Calculated properties

compound & space group & theory & remark & volume [Å³ per atom] \\
\hline
AuAlNCl & R3m, no. 160 & PBE+D3(BJ) & doubtful & 19 \\
ordered Sc$_{0.5}$Ga$_{0.5}$N & Pmmn, no. 59 & DFT (PBE) & - & 11 \\